According to r²SCAN+rVV10, one triplet O2 molecule in Si₂N₂O (amorphous) (min.-energy site, 1 cell, d(center–nearest atom) = 2.58 Å in pristine glass, min. contact d(O···O) = 2.54 Å) (remark: not checked against measurements; a learned potential made the glass; the search can miss sites where the gas takes an electron or reacts) has a solution energy (relative to the free gas, negative if bound) of -0.03 eV and a ZPE correction to the solution energy of 0.04 eV.
According to PBE0-D3(BJ) on r²SCAN+rVV10 geometries, one N2 molecule in porous OSG (SiCOH) with CH3/Si = 2/3 (Si₂₇C₁₈O₄₅H₅₄ cell) (lowest-energy site in one cell, centered 2.7 Å from the nearest atom of the pristine glass, shortest contact N–H 2.78 Å) (remark: not checked against measurements; the glass is a bond-switching model) has a solution energy (relative to the free gas, negative if bound) of -0.21 eV.
According to PBEsol on rescaled r²SCAN geometries, H trapped at a vacancy of Ru in RuSi [Pm-3m] (H next to 1 Ru and 4 Si, including the vacancy's formation, H taken from H2 gas, removed Ru referred to the pure element) (remark: not checked against measurements) has an energy of solution ΔE_sol (ZPE not included) of 2.69 eV and a dissolution energy with r2SCAN zero-point correction of 2.76 eV.
According to RPBE on rescaled r²SCAN geometries, one F atom captured by the Al monovacancy in NiAl [Pm3̄m, No. 221] (2-fold Al-coordinated F, one Ni transferred from the Ni to the Al sublattice, relative to the defect-free host, chemical potentials from gaseous F₂ and pure Al) (remark: not checked against measurements) has an energy of solution ΔE_sol (ZPE not included) of 0.57 eV and a dissolution energy with r2SCAN zero-point correction of 0.58 eV.
At the PBEsol on r²SCAN geometries level, an extra Pb atom in amorphous Si3N4 (charge 0, mean over cells' lowest sites) (remark: not checked against measurements; a learned potential made the glass; the guest binds to a flaw of the glass in some cells) shows a formation energy in the Pb-rich limit (bulk Pb reference) of 1.41 eV and a solution energy relative to an isolated Pb atom of -1.94 eV.
According to RPBE on rescaled r²SCAN geometries, a hydrogen interstitial defect (Hᵢ) in RuTi [Pm3̄m, No. 221] (ground-state configuration, H adjacent to 2 Ru and 2 Ti, H₂ gas as the H reservoir) (remark: not checked against measurements) has an energy of solution ΔE_sol (ZPE not included) of 0.61 eV and a dissolution energy with r2SCAN zero-point correction of 0.71 eV.
According to PBEsol on r²SCAN geometries, a copper-on-nickel substitution (CuNi) in NiSi [Pnma, No. 62] (remark: not checked against measurements) has an E_sol(Cu), μ_Cu = E_bulk(Cu), μ_Ni = E_bulk(Ni) of 1.35 eV.
At the RPBE on rescaled r²SCAN geometries level, a bromine interstitial defect (Brᵢ) in Rh [Fm3̄m, No. 225] (lowest-energy site, Br coordinated by 6 Rh, Br from HBr with H₂ released) (remark: not checked against measurements; the small cell strains the interstitial, raising its energy) shows an energy of solution ΔE_sol (ZPE not included) of 7.31 eV and a dissolution energy with r2SCAN zero-point correction of 7.33 eV.
At the PBEsol on r²SCAN geometries level, an aluminum-on-iridium substitution (AlIr) in IrO₂ [P4₂/mnm, No. 136] (chemical potentials bounded by the elemental phases or spontaneous vacancy formation, competing compounds not considered) (remark: not checked against measurements) shows a defect formation energy of dissolved Al, Ir-rich chemical potentials, bulk Al reference of -5.49 eV and a defect formation energy of dissolved Al, O-rich chemical potentials, bulk Al reference of -8.14 eV.
At the PBEsol on rescaled r²SCAN geometries level, one O atom captured by the Al monovacancy in RuAl [Pm3̄m, No. 221] (2 Al and 2 Ru around O, one Ru hop giving V_Ru + Ru_Al, vacancy E_f included, relative to O in O₂(g) and removed Al in its elemental phase) (remark: not checked against measurements) shows an energy of solution ΔE_sol (ZPE not included) of 2.06 eV and a dissolution energy with r2SCAN zero-point correction of 2.08 eV.
At the r²SCAN on r²SCAN+rVV10 geometries level, one CO2 molecule in amorphous carbon hydrogenated to 36 at.% H (model composition C₉₆H₅₄) (lowest-energy site in one cell, centered 2.05 Å from the nearest atom of the pristine glass, shortest contact O–H 2.27 Å) (remark: not checked against measurements; the glass is a bond-switching model; for the intact gas, which may also react with the glass) shows a solution energy (relative to the free gas, negative if bound) of 0.54 eV.
At the PBEsol on rescaled r²SCAN geometries level, one C atom captured by the Ir monovacancy in IrSi [Pnma, No. 62] (C coordinated by 3 Si and 1 Ir, vacancy formation energy included, C referenced to diamond and removed Ir to elemental Ir) (remark: not checked against measurements) shows an energy of solution ΔE_sol (ZPE not included) of 3.86 eV.